Simulation summary

## TiTaIr2 [P4/mmm]
PBEsol results
formation energy: -0.72 eV per atom

## C15 HfW₂ [#227]
r2SCAN results
formation energy: -0.17 eV per atom

## MgSiO3 [R-3c]
r2SCAN results
remark: doubtful: it includes the strain energy of another functional's geometry
formation energy: -2.72 eV per atom
measured: MgSiO3 (enstatite, Pbca): formation enthalpy = -1550 kJ/mol, or -3.2129 eV/atom (298 K)

## In2BP2As [I-4m2]
PET-OMat-S (machine-learned potential) results
formation energy: 0.09 eV per atom

## Ti3Ni2 [P-3m1]
r2SCAN results
remark: doubtful
formation energy: -0.18 eV per atom

## SrPd₂P₂ [#139]
LDA results
formation energy: -0.92 eV per atom

## AlGa3P4 [I-42m]
PBEsol results
formation energy: -0.45 eV per atom

## CdIn2 [Fm-3m]
r2SCAN results
formation energy: 0.01 eV per atom